rutile SnO2 (space group P42/mnm), Cr on Sn's site, neutral, 2 unpaired electrons / DFT (r2SCAN) / Cr–O distance to the 2 nearest O neighbors: 1.94 Å / longitudinal force constant Φ$_L$(Cr–O) for the 2 O atoms nearest to Cr: 2.1 eV/Å² / chromium–oxygen separation for the 3rd to 6th closest neighbouring oxygen atoms: 1.96 Å / Cr–O stretching force constant for the 3rd to 6th nearest O atoms: 3.7 eV/Å²